Computed values

formula; symmetry; method; remark; result
F4̄3m CdTe(110) covered by Fm3̄m ZrO₂(110); -; r2SCAN+rVV10; -; "W_sep 0.696 J/m2; minimum atom–atom distance between film and substrate 2.12 Å; interface dipole potential -1.41 eV"
F4̄3m AlAs(100) covered by P2₁/m HfTe₃(001), lattice match 2; -; r2SCAN+rVV10; this method failed a lab check: work of separation; W_sep 0.505 J/m2
interface of SrSn₀.₂₅Ti₀.₇₅O₃ with Sr₀.₅Pb₀.₅Sn₀.₂₅Ti₀.₇₅O₃ on KTaO₃(001); -; a dielectric-dependent hybrid with spin–orbit coupling; -; "valence-band offset (SrSn₀.₂₅Ti₀.₇₅O₃ minus Sr₀.₅Pb₀.₅Sn₀.₂₅Ti₀.₇₅O₃) -0.721 eV; computed band gap Eg of SrSn₀.₂₅Ti₀.₇₅O₃ 3.74 eV; computed band gap Eg of Sr₀.₅Pb₀.₅Sn₀.₂₅Ti₀.₇₅O₃ 2.86 eV"
F4̄3m GaP(110) covered by Im3̄m Ta(110); -; r2SCAN+rVV10; this method failed a lab check: work of separation; W_sep 3.18 J/m2
I4̄ ZnIn₂Te₄(100) covered by C2/m As₂Te₃(201); -; r2SCAN+rVV10; -; "W_sep 0.276 J/m2; minimum atom–atom distance between film and substrate 2.84 Å; interface dipole potential -0.444 eV"
Fm3̄m ScSe(100) covered by P6/mmm CoSn(0001); -; r2SCAN+rVV10; -; "W_sep 2.13 J/m2; minimum atom–atom distance between film and substrate 2.21 Å; Φ(CoSn) − Φ(ScSe) 1.70 eV"
Hg₆BaK; #187; r2SCAN meta-GGA; -; "density ρ 9.54 g/cm^3; formation energy with respect to competing phases 17 meV atom⁻¹; atomization energy per atom 1.08 eV atom⁻¹; density of states at the Fermi energy 0.51 per eV per atom"
Pm3̄m SrZrO₃(110) covered by Pm3̄n W(110); -; r2SCAN+rVV10; this method failed a lab check: work of separation; W_sep 1.94 J/m2